Calculated properties

r²SCAN gives TiNbSb in I4/mmm a net spin moment of 0.00 μB per atom.
r²SCAN gives La2Co5B4 in Fmmm a net spin moment of 0.06 μB per atom.
r²SCAN gives ZrNi6Ga in P4/mmm a net spin moment of 0.06 μB per atom.
r²SCAN predicts that OsO(PO4) in C2/c has a net spin moment of 0.00 μB per atom.
r²SCAN predicts that Ti4SnS8 in R-3m has a net spin moment of 0.09 μB per atom.
r²SCAN gives Y5ScAg4 in P4/mmm a net spin moment of 0.00 μB per atom.
r²SCAN gives Ni5RhCu2 in Immm a net spin moment of 0.49 μB per atom.
r²SCAN gives Mn7SnN2 in P4/mmm a net spin moment of 0.26 μB per atom.
r2SCAN+rVV10 gives La5SnBi2 in Pbam a net spin moment of 0.00 μB per atom.
r²SCAN gives Ba3PuZr2O9 in P-3m1 a net spin moment of 0.00 μB per atom.
r²SCAN gives Rb2AgF6 in I4/mmm a net spin moment of 0.00 μB per atom.
r²SCAN predicts that HfVGaN in P-3m1 has a net spin moment of 0.00 μB per atom.
r2SCAN+U gives LiMn2F7 in C2/c a net spin moment of 0.80 μB per atom.
r2SCAN+U predicts that Ga2CrMoO6 in C2/c has a net spin moment of 0.00 μB per atom.
r²SCAN gives MnPd12Bi3 in P4/mmm a net spin moment of 0.00 μB per atom.
r²SCAN predicts that Ba2MnPt4Sb3 in P-4m2 has a net spin moment of 0.00 μB per atom.
r²SCAN predicts that YbPdF6 in R-3 has a net spin moment of 0.00 μB per atom.
r²SCAN predicts that CdPuO4 in Cmmm has a net spin moment of 0.00 μB per atom.
r2SCAN+U gives Rb4NpPu3O12 in I4/mmm a net spin moment of 0.00 μB per atom.
r2SCAN+rVV10 predicts that RbMnPaS3 in Cmcm has a net spin moment of 0.50 μB per atom.
r2SCAN+rVV10 predicts that KUBr6 in C2/m has a net spin moment of 0.00 μB per atom.
r²SCAN gives Rb3Na2CuF9 in P-3m1 a net spin moment of 0.18 μB per atom.
r2SCAN+U+rVV10 predicts that Rb2CaMnBr6 in R-3 has a net spin moment of 0.00 μB per atom.
r2SCAN+U gives CsMo2O2(PO4)(P2O7) in P21 a net spin moment of 0.00 μB per atom.
r²SCAN predicts that Ti3CrRh2 in P4/mmm has a net spin moment of 0.08 μB per atom.
r2SCAN+U gives FeTcF6 in P-1 a net spin moment of 0.12 μB per atom.
r2SCAN+U gives TlCuScF6 in C2 a net spin moment of 0.11 μB per atom.
r²SCAN predicts that NbVCoPt in Pmmm has a net spin moment of 0.00 μB per atom.
r²SCAN predicts that Ti3Pd2Al2 in R-3m has a net spin moment of 0.56 μB per atom.
r2SCAN+U gives RbCoTc2O8 in P-3 a net spin moment of 0.17 μB per atom.
r2SCAN+rVV10 gives Ni2VSe3 in P21/m a net spin moment of 0.00 μB per atom.
r2SCAN+U predicts that FeRuO4 in I41md has a net spin moment of 0.00 μB per atom.